First-principles data

| Formula | Space group | Theory | Magnetic moment [μB/atom] |
|---|---|---|---|
| NpHCl6 | P-1 | r2SCAN+rVV10 | 0.00 |
| Ba5Sr2Au2 | P-3m1 | r²SCAN | 0.00 |